Compound, Symmetry, Case, Theory, Remark, Result
In3Au5, "Cmcm, #63", -, HSE06 hybrid DFT, -, density of states within about 0.4 eV of the Fermi level 0.264 states/eV per atom
ZrHfAsP, "P-6m2, #187", "substitutional chlorine on the phosphorus site (ClP), substitution level 1/8", r2SCAN meta-GGA, -, density of states within about 0.4 eV of the Fermi level 0.311 states/eV per atom
Pd4V3Ta, "I4mm, #107", -, DFT (PBEsol), -, volume 14 Å³ per atom
Zn6HgS5Se2, "Cm, #8", "substitutional arsenic on the sulfur site (AsS) (site 1 of 5), substitution level 1/15", DFT-LDA, doubtful: it includes the strain energy of another functional's geometry, substitution energy 2.5 eV